According to DFT-LDA, a zinc-for-nitrogen substitution (Zn(N)) in B1 C4 Cu1 N4 in P-43m (1 of 16 replaced) has a total spin moment per cell of 3 μ_B and a highest spin moment of any atom of 1.793 μ_B.